First-principles data

Compound  Space group  Method  Result
Ba2O6TeZn  R-3m  r²SCAN  average electronic dielectric constant 3.95
O12Y6Zr  R-3  r²SCAN  √⟨u²⟩ per Cartesian component for Y at 298 K 0.065 Å; √⟨u²⟩ per Cartesian component for Zr at 298 K 0.060 Å; √⟨u²⟩ per Cartesian component for O at 298 K 0.078 Å
Sb4Ta5  I4/m  r²SCAN  ħω_max 28 meV
AsAu2Ba4P  P2/m  r2SCAN+rVV10  rms vibrational amplitude of Ba in the a direction at 298 K 0.126 Å; rms displacement u_rms of Ba along [010] at T = 298 K 0.118 Å; √⟨u_c²⟩ of Ba at 298 K 0.122 Å; rms vibrational amplitude of Au in the a direction at 298 K 0.148 Å; rms displacement u_rms of Au along [010] at T = 298 K 0.152 Å; √⟨u_c²⟩ of Au at 298 K 0.157 Å